Simulation summary

NaMnO₄ (space group P2₁/c, No. 14) / r2SCAN meta-GGA / Mn quadrupolar coupling constant C_Q (absolute value) 5.24 MHz / highest zero-field quadrupole resonance frequency of the Mn nuclei 1.50 MHz
Ce₂SbO₂ (space group I4/mmm, No. 139) / r2SCAN meta-GGA / O quadrupolar coupling constant C_Q (absolute value) 0.278 MHz / highest zero-field quadrupole resonance frequency of the O nuclei 0.080 MHz
BaSr₂SnN (space group P4/mmm, No. 123) / r2SCAN+rVV10 / N quadrupolar coupling constant C_Q (absolute value) 1.36 MHz / highest zero-field quadrupole resonance frequency of the N nuclei 1.02 MHz
Mg₂SbS (space group R3̄m, No. 166) / r2SCAN meta-GGA / Sb quadrupolar coupling constant C_Q (absolute value) 293 MHz / highest zero-field quadrupole resonance frequency of the Sb nuclei 88.0 MHz / zz component of the S electric-field-gradient tensor in its principal axis system -0.48 ×10²¹ V/m² / asymmetry parameter η of the S EFG tensor 0.00 / S quadrupolar coupling constant C_Q (absolute value) 0.802 MHz / highest zero-field quadrupole resonance frequency of the S nuclei 0.401 MHz